Calculated properties

| Formula | Symmetry | Case | Functional | Remark | Result |
|---|---|---|---|---|---|
| TiHfO4 | No. 65 | - | PBE+U | - | theoretical smallest direct gap 2.433 eV |
| PbAl2HfO6 | No. 123 | - | r²SCAN | doubtful | hole mass (harmonic mean over directions) 0.483 m_e |
| Pb2ZrTiO6 (PZT 50/50) | No. 25 | (010)-plane biaxial strain: +1% | SevenNet-0 (machine-learned potential) | - | volume 15 Å³/atom |
| MoNbN2 | P-6m2 | - | GGA-PBEsol | - | volume 10 Å³/atom |